Calculated properties

orthorhombic sodium aurate (Cmcm, no. 63), calculated at 300 K by r2SCAN meta-GGA -> a-axis lattice thermal conductivity of a single 100 nm grain 1.6 W m-1 K-1, κL along b in a single 100 nm grain 1.9 W m-1 K-1, c-axis lattice thermal conductivity of a single 100 nm grain 12 W m-1 K-1